Computed values

Crystal & Symmetry & System & Method & Remark & Result & expt. \\
\hline
A15 Mo$_{3}$Ge & - & - & DFT-r2SCAN & - & formation energy per atom -0.16 eV per atom & formation enthalpy = -21 kJ/mol \\
Ti$_{2}$HfC$_{2}$N & P3m1, No. 156 & - & DFT-r2SCAN & - & intrinsic resistivity at 300 K 13.3 μΩ·cm & - \\
Mg5CdTeS2Se3 & Pmm2 & - & DFT-r2SCAN & - & average volume per atom 21.0 Å^3/atom & - \\
IrAg3 & Pm-3m & - & DFT-PBEsol & - & total EPC strength λ 0.260; electron mean free path λ (300 K) 11.25 nm & - \\
Ga$_{3}$Ti$_{4}$ & P6/mmm, No. 191 & - & DFT-PBEsol & without LO-TO splitting & maximum zone-center phonon frequency (no LO-TO splitting) 327 cm-1 & - \\
In$_{2}$Mg$_{2}$Ba & I4/mmm, No. 139 & fixed BaMg$_{2}$Au$_{2}$ cell & MN15-L & - & computed energy gap 0.00 eV & - \\
Ni2AuGa & P4/mmm & +2.4% biaxial strain in the (001) plane & DFT-HSE06 & - & computed energy gap 0.00 eV & - \\
Al$_{2}$In$_{2}$N$_{3}$P & Pmm2, No. 25 & - & DFT-r2SCAN & - & formation energy per atom -0.57 eV per atom & - \\
Sn$_{2}$ZnTb & P4/nmm, No. 129 & - & DFT-PBEsol & - & N(E) within ~0.2 eV of E$_{F}$ 1.949 states/eV per atom; spin polarisation near the Fermi level -77.38 %; largest atomic spin magnetic moment 5.881 μ_B & - \\
wurtzite CdO & P63mc & - & PBE0 & - & computed lowest direct band-gap energy E$_{dir}$ 1.764 eV & CdO (phase not stated): smallest direct gap = 2.28 eV (100 K, thermoreflectance) \\
FeCa$_{2}$O$_{3}$ & P$\bar{3}$m1, No. 164 & - & DFT-PBEsol & - & average volume per atom 11.9 Å^3/atom & - \\
anhydrous copper nitroprusside (CuFeC$_{5}$N$_{6}$O) & - & (001)-plane biaxial strain: +2.4% & DFT-HSE06 & - & unit-cell edge length a 7.273 Å; c-axis lattice parameter 10.96 Å; volumetric mass density 1.601 g cm⁻³; nearest-neighbor distance averaged over all atoms 1.246 Å; distance from N to its farthest first-shell neighbor 1.154 Å; relative change in the (001) interplanar spacing -0.663 % & - \\
Cs3NaMoWO8 & P3m1 & +1% biaxial strain in the (0001) plane & DFT-HSE06 & - & computed energy gap 6.21 eV & - \\
Ca4AsP11 & P1 & +2% biaxial strain in the (100) plane, other dimensions held & DFT-r2SCAN & - & E$_{strain}$ 5.430 meV/atom; average in-plane stress (σ$_{xx}$ + σ$_{yy}$)/2 (tensile > 0) 1.875 GPa & - \\
FeMn$_{3}$Co$_{4}$ & Im$\bar{3}$m, No. 229 & - & DFT-PBEsol & - & compression modulus 223 GPa & - \\
SnCu$_{2}$MgTe$_{3}$Se & Cm, No. 8 & - & r2SCAN0 & - & average volume per atom 28.2 Å^3/atom & - \\